Simulation summary

When VSn₂S₆ (P3̄m1) is calculated with PBE+D3(BJ), the volume is 20.6 Å^3/atom.
When Mn₂PtNi (P4/mmm) is calculated with PBEsol (remark: not the ground state), the softest optical mode frequency at q = 0 (negative if unstable) is 137.8 1/cm.
We ran rev-vdW-DF2 on Nb2SSe2Te (P3m1) (P3m1 order with 27% unlike pairs) and found that its volume is 22.5 Å^3/atom.
We ran r2SCAN on MgZnO2 (C2/m) (at 2.5 GPa) and found that its volume is 9.4 Å^3/atom.